Simulation summary

Formula, Symmetry, System, Functional, Remark, Result
beta-NaFeO2-type LiInSe₂, -, "(0 1 0)-oriented surface, 8.4 Å thick film", PBEsol+D3(BJ), doubtful: it includes the strain energy of another functional's geometry, surface energy 0.60 J/m²
ordered TiSi₀.₅Ge₀.₅, "Pmn2₁, orthorhombic", "(1 0 0)-oriented surface, 5.5 Å thick film", BLYP, -, density of states within about 0.2 eV of the Fermi energy 0.524 states/eV per atom
InScO₃, "C2/m, monoclinic", "(1 0 0)-oriented surface, 5.7 Å thick film", DFT (PBEsol), -, conduction band minimum below the vacuum level 4.20 eV
ordered Hf₀.₅Zr₀.₅S₂, "C2/m, monoclinic", "2D sheet, 2L", rev-vdW-DF2, -, calculated bandgap 1.04 eV
CdMnSe2, R3m, "(11-20) surface, 6.4 Å film", DFT (PBE), -, ionization potential (IP) 4.76 eV
Al₂In₃GaSe₆, -, 2D sheet, PBE+D3(BJ), doubtful, conduction band minimum below the vacuum level 3.81 eV
TaWS4, P-6m2, -, optB88-vdW, -, density of states within about 0.4 eV of the Fermi energy 0.347 states/eV per atom
Au₄In₃Sn, "Pmm2, orthorhombic", "point defect Ag_Au (next to 2 Au, 3 In and 4 Sn), Ag doping level: 6.25%", DFT (PBE), -, unit cell dimension a 3.760 angstrom; lattice parameter b 4.376 angstrom; c lattice constant 10.74 angstrom; average distance from the dopant site to its 9 nearest neighbors 2.988 angstrom; change in cell volume per atom -0.131 %